r2SCAN+rVV10 run on bare tungsten(110), reaction Hf(MeCp)2Me2 → C14H19Hf* + H* (by C-H scission; Hf(MeCp)2Me2 = dimethylbis(methylcyclopentadienyl)hafnium) at a full inhibitor layer of acetylacetone (enol) (bound by Hacac → C5H7O2* + ½ H2; 2.7 per nm²), less one molecule per cell,, supercell area of 1.48 nm² (remark: not checked against measurements) finished: energy of the transition state with respect to the separated reactants = -0.58 eV, activation energy from the adsorbed state = 0.97 eV, inhibitor-induced shift in transition-state energy (inhibited minus uninhibited surface, each at its best site) = 2.01 eV, final-state energy with products adsorbed, relative to reactants at infinite separation = -1.74 eV
optB88-vdW//r2SCAN+rVV10 run on bare Ru(0001), reaction RuO4 → RuO3* + O* at a full inhibitor layer of octylphosphonic acid (bound by OctPO3H2 → PC8H18O3* + ½ H2; 5.7 per nm²), less one molecule per cell,, 1.57 nm² cell (remark: not checked against measurements; a structure isn't fully relaxed; from a constrained structure, not a true saddle; other bonds change too; the reference layer relaxed to a lower form; the top may be a constrained point on the way into the layer) finished: energy of the transition state with respect to the separated reactants = -1.04 eV, inhibitor-induced shift in transition-state energy (inhibited minus uninhibited surface, each at its best site) = 3.52 eV
rev-vdW-DF2//r2SCAN+rVV10 run on bare TiN(100), reaction [C6H13S]* + Mo(CO)6 → [C6H13S]Mo(CO)5* + CO at a full inhibitor layer of hexanethiol (bound by HexSH → C6H13S* + ½ H2; 5.6 per nm²), 1.78 nm² cell (remark: not checked against measurements; from a constrained structure, not a true saddle) finished: energy of the transition state with respect to the separated reactants = 5.93 eV
ωB97M-V//r2SCAN+rVV10 run on a-SiO2 (4.1 OH/nm²), reaction O-[C3H9Si]* + GaMe3 → O-GaMe2* + [C3H9Si]Me (GaMe3 = trimethylgallium) at a full inhibitor layer of (dimethylamino)trimethylsilane (bound by SiMe3(NMe2) + H* → SiC3H9* + C2H7N; 2.8 per nm²), less one molecule per cell,, supercell area of 1.45 nm² (remark: not checked against measurements; one patch of a glass that a learned potential made; the slab has a lower form) finished: energy of the transition state with respect to the separated reactants = 1.52 eV, activation energy from the adsorbed state = 2.19 eV